Simulation summary

We ran transition-state theory on r2SCAN+rVV10 on the reaction O-H* + Ru(tmm)(CO)3 → O-Ru(CO)3(tmm·H)* (Ru(tmm)(CO)3 = tricarbonyl(trimethylenemethane)ruthenium) at a full inhibitor layer of tris(dimethylamino)(methyl)silane (bound by SiMe(NMe2)3 + H* → SiC5H15N2* + C2H7N; 1.4 per nm²), less one molecule per cell, on amorphous SiO₂ surface with an OH density of 4.1 nm⁻² (1.45 nm² cell, gas at 10 Pa) (remark: not checked against measurements; one patch of a glass that a learned potential made; the slab has a lower form; with estimated vibrations) and found that its Arrhenius activation energy of the reaction from the adsorbed state (250 °C) is 1.00 eV, its log10 of the prefactor of the reaction from the adsorbed state in s⁻¹ (250 °C) is 12.3, its log10 of the rate constant of the reaction from the adsorbed state in s⁻¹ (250 °C) is 2.7, its log10 of the reverse rate constant in s⁻¹ (250 °C) is -0.7 and its log10 of the forward rate per site in s⁻¹, ignoring the reverse reaction (250 °C) is -4.0.